First-principles data

crystal, symmetry, expt., functional, bulk modulus K [GPa]
GaIn3N2As2, P3m1, -, PET-MAD-S 1.6 (machine-learned potential), 87
V3Mn, Cmmm, -, PET-OMat-S (machine-learned potential), 192
YTl2BiSe3S, Pm, -, PBEsol, 45
CdLa3O (cadmium lanthanum oxide), Pm-3m, -, HSE06, 63
Nb2Ru intermetallic, I4/mcm, -, PBEsol, 215
Cr3Si-type RhNb3, -, -, r2SCAN, 215
Y2ScAg3O6 (yttrium scandium silver oxide), C2/m, -, MACE-MPA-0 (machine-learned potential), 99
lithium hydride, Fm-3m, "bulk modulus = 31.5 GPa (single crystal, 298 K, 7Li isotope, adiabatic)", PBEsol, 38
LaTeF, P4/nmm, -, LDA, 83
NiAsTe, Pmn2_1, -, LDA, 113
Zn2CdSeTeS, Cm, -, HSE06, 55
Lu4Pd3PtP4 (lutetium palladium platinum phosphide), Fmm2, -, PBEsol, 133
Ti2TaNbCu8, C2/m, -, PET-OMat-S (machine-learned potential), 153
Mn2PtGe (manganese platinum germanide), P4/mmm, -, HSE06, 109
Hf4RhPd intermetallic, P4/mmm, -, PBEsol, 154
Cu2SrSiS3Se, P1, -, r2SCAN, 45